According to r2SCAN, ZrCo4In (F-43m) has a D$_{calc}$ of 8.75 g/cm^3, an energy relative to the most stable decomposition products of 37 meV atom⁻¹, an atomization energy per atom of 4.66 eV per atom and a DOS(E$_F$) of 1.37 per eV per atom.

According to r²SCAN+rVV10, ScB$_3$S$_6$ (P321) has a D$_{calc}$ of 1.99 g/cm^3, an energy relative to the most stable decomposition products of 85 meV atom⁻¹ and an atomization energy per atom of 4.99 eV per atom.

According to r2SCAN, Sc3NbN4 (P-3m1) has a D$_{calc}$ of 5.28 g/cm^3, an energy relative to the most stable decomposition products of 173 meV atom⁻¹, an atomization energy per atom of 6.56 eV per atom and a DOS(E$_F$) of 0.20 per eV per atom.

According to r2SCAN, Zn$_2$WO$_5$ (C2/c) has a D$_{calc}$ of 6.25 g/cm^3, an energy relative to the most stable decomposition products of 61 meV atom⁻¹ and an atomization energy per atom of 5.09 eV per atom.